First-principles data

Task: estimate the HSE06 result for ZnMnTeSe (R3m, rhombohedral).
Answer: theoretical least direct gap 2.65 eV and theoretical band gap with spin-orbit coupling 2.42 eV